DFT results

- InGaAl₃Sb₅ (space group P1), Hg at the Al position (site 3 of 3), substitution level 1/9: MACE-MPA-0 (machine-learned potential) substitution energy 0.65 eV
- KAg3ZrSe4 (space group P-43m), S substituting for Se, 1 in 16: HSE06 (remark: doubtful: it includes the strain energy of another functional's geometry) substitution energy -0.10 eV
- Cr₆GaGe (space group Pm-3), Sn at the Ga position, substitution level 1/4: r2SCAN+SOC (remark: doubtful: it includes the strain energy of another functional's geometry) substitution energy 1.52 eV
- In2Te3 (space group P1), Al substituting for In (4-fold site), 1 in 14: HSE06+D3(BJ) substitution energy -0.20 eV
- tetragonal MnN, Cd at the Mn position, substitution level 1/16: BEEF-vdW (remark: doubtful: it includes the strain energy of another functional's geometry) substitution energy 3.19 eV
- Ca₃Ag₂Zn₂P₄ (space group P-3m1), Na at the Ca position (next to 3 Ag, 6 P and 3 Zn), substitution level 1/9: vdW-DF-cx (remark: doubtful: it includes the strain energy of another functional's geometry) substitution energy 1.74 eV
- NbSe2 (space group P63/mmc), Co substituting for Nb (site 2 of 2), 1 in 12: rVV10 substitution energy 2.31 eV
- Ba₂Cu₄GeSb₃ (space group C222), Bi at the Sb position (4-fold site), substitution level 1/9: r²SCAN substitution energy 0.43 eV
- In3Ga3As2Sb4 (space group Pmm2), Zn substituting for Ga (site 1 of 3), 1 in 6: r²SCAN substitution energy 0.43 eV
- PdTeI (space group P4₂/mmc), S at the Te position, substitution level 1/8: optPBE-vdW substitution energy 0.17 eV
- Sc6AlN7 (space group R-3), O substituting for N (next to 6 Sc), 1 in 14: LDA (remark: doubtful: it includes the strain energy of another functional's geometry) substitution energy -3.11 eV
- Sn3PtS3Se5 (space group P3m1), Zr substituting for Pt, 1 in 4: optB86b-vdW (remark: doubtful: it includes the strain energy of another functional's geometry) substitution energy -2.54 eV
- RbMnI₃ (space group P6₃/mmc), Al at the Mn position, substitution level 1/6: GGA-PBEsol substitution energy 0.28 eV
- Sn₃Pt₂S₁₀ (space group C2/m), Br at the S position (site 1 of 5), substitution level 1/30: LDA (remark: doubtful: it includes the strain energy of another functional's geometry) substitution energy 0.13 eV
- D024 TiPd₃ (space group P6₃/mmc), Pb at the Ti position (site 2 of 2), substitution level 1/12: PET-OMAD-S (machine-learned potential) substitution energy 1.57 eV
- wolframite-type GaTaO₄, Ag at the Ga position, substitution level 1/4: LDA (remark: doubtful: it includes the strain energy of another functional's geometry) substitution energy 6.03 eV